PET-MAD-S 1.6 (machine-learned potential) predicts that a (10-10)-oriented beta-SrCN2 surface (d_slab = 6.8 Å) has a surface energy of 0.98 J/m².

PET-OMat-S (machine-learned potential) gives a (0001)-oriented Pd2Pt7 surface in P-31m (d_slab = 13.5 Å) a surface energy of 1.38 J/m².

HSE06 predicts that a (11-20)-oriented InAu4Sc2Mg surface in R-3m (d_slab = 9.4 Å) (remark: doubtful: it includes the strain energy of another functional's geometry) has a surface energy of 1.09 J/m².

r2SCAN gives a (11-20)-oriented K6AsBi surface in P-6m2 (d_slab = 5.9 Å) a surface energy of 0.19 J/m².

vdW-DF3-opt2 gives a (101)-oriented Zn3Ni2Rh surface in P4/mmm (d_slab = 11.0 Å) (remark: doubtful: it includes the strain energy of another functional's geometry) a surface energy of 2.20 J/m².

r2SCAN+D3(BJ) gives a (100)-oriented ordered Sr0.2Ca0.8S surface in C2/m (d_slab = 11.6 Å) a surface energy of 1.50 J/m².

r2SCAN gives a (11-20)-oriented SrKSb surface in P63/mmc (d_slab = 11.5 Å) a surface energy of 0.51 J/m².

MACE-MPA-0 (machine-learned potential) predicts that a (110)-oriented Rh2FeTi3 surface in P4/mmm (d_slab = 8.2 Å) has a surface energy of 1.94 J/m².

SevenNet-l3i5+D3(BJ) (machine-learned potential) predicts that a (11-20)-oriented ScLuO3 surface in P63/mmc (d_slab = 5.3 Å) has a surface energy of 1.64 J/m².

LDA predicts that the (100) surface of Zr2Ti2BiSb in I4mm (6.0 Å film) (remark: doubtful: it includes the strain energy of another functional's geometry) has a surface energy of 1.88 J/m².

r2SCAN+D3(BJ) gives a (10-10)-oriented GaCu2RhSc4 surface in R-3m (d_slab = 5.3 Å) a surface energy of 1.88 J/m².

PBEsol gives a (110)-oriented CoSc2As surface in Amm2 (d_slab = 7.8 Å) a surface energy of 1.31 J/m².

HSE06 predicts that a (100)-oriented CoBaSi2 surface in Pmmn (d_slab = 7.7 Å) (remark: doubtful: it includes the strain energy of another functional's geometry) has a surface energy of 1.06 J/m².

r2SCAN gives a (101)-oriented CoTi2 surface in I4/mmm (d_slab = 11.3 Å) (remark: doubtful: it includes the strain energy of another functional's geometry) a surface energy of 2.51 J/m².

LDA predicts that a (110)-oriented SnRuSc2 surface in P4/mmm (d_slab = 4.5 Å) (remark: doubtful: it includes the strain energy of another functional's geometry) has a surface energy of 1.51 J/m².

PBEsol gives the (100) surface of BaGa3Al in I4mm (11.4 Å film) a surface energy of 0.82 J/m².

TM gives a (110)-oriented AlCuGe surface in F-43m (d_slab = 8.1 Å) (remark: doubtful: it includes the strain energy of another functional's geometry) a surface energy of 1.22 J/m².

r2SCAN gives a (11-20)-oriented AgPdZr surface in P63/mmc (d_slab = 9.4 Å) a surface energy of 1.47 J/m².

r2SCAN gives a (100)-oriented ordered Cd0.25Zn0.75O surface in I-42m (d_slab = 7.0 Å) a surface energy of 2.05 J/m².

MACE-MPA-0 (machine-learned potential) predicts that a (11-20)-oriented Pt6Ba2SiAs surface in R-3m (d_slab = 6.7 Å) has a surface energy of 0.87 J/m².

PET-OMat-S (machine-learned potential) gives the (110) surface of Sc2RuCo in Fm-3m (8.8 Å film) a surface energy of 1.72 J/m².

r2SCAN gives a (101)-oriented PtMo surface in P4/mmm (d_slab = 9.0 Å) a surface energy of 2.26 J/m².

BEEF-vdW gives a (110)-oriented MoWTa3 surface in C2/m (d_slab = 8.6 Å) (remark: doubtful: it includes the strain energy of another functional's geometry) a surface energy of 3.15 J/m².

r2SCAN gives a (110)-oriented ZnRh2Mo surface in P4/mmm (d_slab = 3.9 Å) a surface energy of 2.43 J/m².

HSE06 gives a (110)-oriented ZnAuPd2 surface in Fm-3m (d_slab = 11.0 Å) (remark: doubtful: it includes the strain energy of another functional's geometry) a surface energy of 1.14 J/m².

MACE-MPA-0 (machine-learned potential) gives a (110)-oriented BaB6 surface in Pm-3m (d_slab = 9.0 Å) a surface energy of 1.86 J/m².

HSE06 predicts that a (11-20)-oriented ordered Rb0.5Na0.5HgBr3 surface in R-3 (d_slab = 10.7 Å) has a surface energy of 0.02 J/m².

HSE06 predicts that a (100)-oriented Al3Ni3Co surface in Imm2 (d_slab = 4.0 Å) (remark: doubtful: it includes the strain energy of another functional's geometry) has a surface energy of 1.88 J/m².

r2SCAN predicts that the (001) surface of TiAl8 in I4/mmm (3.9 Å film) has a surface energy of 1.35 J/m².

PET-MAD-S 1.6 (machine-learned potential) predicts that a (010)-oriented Hg2MgS3 surface in Imm2 (d_slab = 18.4 Å) has a surface energy of 0.26 J/m².

PBEsol gives a (100)-oriented Zn5Zr2Sc surface in I4/mmm (d_slab = 6.6 Å) a surface energy of 1.62 J/m².

MACE-MPA-0+D3(BJ) (machine-learned potential) predicts that a (001)-oriented Sr8N4O surface in F-43m (d_slab = 5.4 Å) has a surface energy of 0.44 J/m².